Computed values

Calculations on Rb2KPaSe4 in P2/m, No. 10 with r²SCAN+rVV10 yield an average Rb Bader charge of 0.80 e, an average K Bader charge of 0.79 e, an average Pa Bader charge of 2.18 e and an average Se Bader charge of -1.14 e.